DFT results

- Cs2Na2SeIBr (I4mm): DFT-PBEsol lowest zone-center optical phonon frequency (negative if imaginary) 16.23 1/cm, ⟨ε∞⟩ 2.908, directionally averaged long-wavelength refractive index 1.705, optical birefringence (extraordinary minus ordinary) -0.004
- Ni5 V1 (C2/m), uniaxial [001] strain of +1.5%: MEAM (force field) lowest zone-center optical phonon frequency (negative if imaginary) 159.7 1/cm
- tin(IV) selenide (R-3m): DFT (LDA) lowest zone-center optical phonon frequency (negative if imaginary) 106.7 1/cm
- MgHf2C (R-3m): DFT-PBEsol lowest zone-center optical phonon frequency (negative if imaginary) 124.6 1/cm, e-ph resistivity at 300 K (I ∥ ab) 20.98 μΩ·cm, ρph(300 K) along c 43.50 μΩ·cm, λ 0.289, conduction-electron mean free path at 300 K 9.406 nm